DFT results

cubic Be4Te3O (P-43m) by DFT-HSE06 (remark: doubtful: it includes the strain energy of another functional's geometry) => energy of mixing from BeTe and BeO in the F-43m structure 430.5 meV/atom